Calculated properties

rev-vdW-DF2 predicts that an ordered monolayer of the thiol C2H6S (R-SH → RS* + ½ H2, R = ethyl) on unmodified copper (100) (remark: not checked against measurements; without the metal adatoms that real thiolates bind; a small difference, which magnifies errors) has a differential reaction energy per molecule from 3.94 to 4.51 molecules/nm² (negative = favorable) of -1.4 eV and a differential reaction energy per molecule from 4.51 to 5.26 molecules/nm² (negative = favorable) of -1.3 eV.